DFT results

DFT (PBEsol) gives CrPd2Ni3P3 [Amm2] an energy of mixing from PdNiP and CrNiP in the P-62m structure of -16.17 meV/atom, a Poisson's ratio (Hill average) of 0.351, a longitudinal speed of sound in a polycrystal of 6.008 km/s, a transverse speed of sound in a polycrystal of 2.877 km/s and an elastic Debye temperature of 422.9 K.